With r2SCAN meta-GGA, we obtain for Hf6TiSb2 (P-62m) a formation energy of -0.4 eV/atom.